Compound  System  Functional  Total Bader charge summed over the adsorbate atoms, net of nuclear charge [e]  Work function change upon adsorption [eV]
Me2NH/Ru(101̄0) (clean surface)  associative (non-dissociative) adsorption at 1.09 nm⁻²  r²SCAN+rVV10  0.12  -1.16